Compound & Symmetry & Case & Method & Remark & Result \\
\hline
Mg$_2$Zr$_6$Co$_5$Ru$_3$ & Pm & - & MACE-MPA-0 (machine-learned potential) & - & volume 16.1 Å³/atom \\
Sr$_2$Sb & I4/mmm & (1 0 0) surface plane, 4.9-Å-thick slab & r²SCAN & - & mean distance to the nearest neighbour 3.295 Å; distance between the film's outermost nuclei 4.548 Å; shortest distance between two atoms 3.242 Å \\
ZnB2CrO6 & R-3 & neutral B-on-Zn antisite, 40-atom cell & HSEsol & - & net spin moment of the cell 9 μB; largest spin moment on one atom 2.555 μB \\
MgY$_3$Ir$_2$ & P4/mmm & (1 0 1) surface plane, 9.9-Å-thick slab & r2SCAN+rVV10 & - & calculated band gap 0.00 eV \\
WCoNi$_2$ & I$\bar{4}$m2 & neutral Co vacancy, supercell of 32 atoms & r²SCAN & - & density of states within about 0.4 eV of the Fermi level 0.717 states/eV per atom \\
AuSn$_3$Sb & P2$_1$/c & (0 0 1) surface plane, 17.8-Å-thick slab & BEEF-vdW & - & work function 4.29 eV \\
Sc$_2$TeS & P6$_3$/mmc & (11$\bar{2}$0) surface plane, 7.6-Å-thick slab & HISS & - & calculated band gap 0.00 eV \\
Ba$_2$CaS$_3$ & Immm & (1 0 0) surface plane, 6.4-Å-thick slab & HSE06 & - & electron affinity 2.03 eV \\
PtPd$_3$Te$_8$ & C2/m & - & HSE06+D3(BJ) & - & density of states within about 0.4 eV of the Fermi level 0.371 states/eV per atom \\
W2MoVTe8 & P3m1 & neutral V-on-W antisite (site 1 of 2), 36-atom cell & r²SCAN & doubtful: the moment doesn't fit the electron count, so bands are partly filled on this k-mesh & net spin moment of the cell 3.644 μB; largest spin moment on one atom 1.235 μB \\
V2GaC & R-3m & - & PET-MAD-S 1.6 (machine-learned potential) & - & bulk modulus 149 GPa \\
In$_2$Al$_5$As$_5$Sb$_2$ & Cm & Sn-on-In substitution (site 2 of 2), site fraction 1/6 & PET-OMat-S+D3(BJ) (machine-learned potential) & - & substitution energy 0.54 eV \\